First-principles data

Within r2SCAN, orthorhombic InGaPSb in Pmm2 (+3% uniaxial deformation along [100]) (remark: without LO-TO splitting) is found to have a top optical phonon of 310 cm-1.

tetragonal YLuV$_{2}$O$_{8}$ in I$\bar{4}$ was studied in PBEsol (remark: without LO-TO splitting), where its top optical phonon equals 830 cm-1.